* TiCp2Me2 adsorbed on bare Cu(111), molecular adsorption, coverage 1.14 nm⁻²: rev-vdW-DF2 (remark: the same calculation in r2SCAN+rVV10 missed its lab check) adsorption energy (negative if bound) -0.75 eV
* GaN, substitutional phosphorus impurity at the gallium site, q = +2, defect density 1×10²⁰ cm⁻³, without phonon-carrier scattering, orientational average: PBEsol (partly with r2SCAN force constants) + T-matrix and Boltzmann transport (remark: the same calculation in r2SCAN missed its lab check on dopants that give free carriers) lattice thermal conductivity at 300 K (with only the defect's mass change) 170 W/(m K)
* CH3F adsorbed on Si-terminated t-MoSi2(112): rev-vdW-DF2 (remark: this method missed its lab check on binding energies) harmonic free energy of adsorption at 10 Pa (200 °C) 0.75 eV, harmonic free energy of adsorption at 10 Pa (300 °C) 0.94 eV, harmonic free energy of adsorption at 10 Pa (400 °C) 1.13 eV
* gaseous MoCl3(NEt2)⁻, quartet, anion of: trichloro(diethylamido)molybdenum: r2SCAN-D4//ωB97X-D3(BJ) electronic energy of the doublet relative to the quartet 0.61 eV
* WSi2 (C11b), (321) twin boundary: r²SCAN radius of the largest interstitial hole, to the nearest nucleus 2.30 Å
* amorphous InGaZnO_x (In/Ga/Zn molar ratio 5/1/6), In atom (bonded to 6 O; 3.51 Å from the defect) at an O vacancy holding two H (charge 0; as two H on metals; the missing O was bonded to 1 In, 1 Ga and 1 Zn; nearest metals Zn at 1.9 Å, Ga at 1.9 Å, In at 2.3 Å, Zn at 3.4 Å and Zn at 3.5 Å): HSE06 on r2SCAN geometries (remark: such values missed their lab check, which had only other elements; a learned potential made the glass) quadrupole coupling C_Q of ¹¹⁵In 247 MHz
* single F-for-O substitution in an amorphous oxide with cation composition In:Ga:Zn = 5:1:3, charge +1, as a fluoride ion, with F bonded to Ga at 1.89 Å, Zn at 2.03 Å, In at 2.32 Å: r²SCAN (remark: a learned potential made the glass) highest harmonic wavenumber of the defect's atoms, with the host held 485 cm-1, Bader charge of that F -0.80 e
* Co substituting for Si at the coincidence interface of B20 CoSi(001) with Ti(0001), most stable site, one antisite atom per 1.15 nm², matched at 6:15 surface cells, rotated by 0°, Ti strained by 3.4% and -0.5%: r²SCAN (remark: an idealized interface, with no sites tried inside the Ti; the partner has distorted; a lower structure may exist; the host has moments that may be an artifact; the interface was relaxed in a higher electronic state) shortest Co-Co distance from the antisite atom 2.37 Å, shortest Co-Si distance from the antisite atom 2.39 Å, shortest Co-Ti distance from the antisite atom 2.70 Å, Bader charge of the Co antisite atom -0.05 e, Hirshfeld magnetic moment of the Co antisite atom 1.71 μB, Voronoi volume of the Co antisite atom 12.4 Å³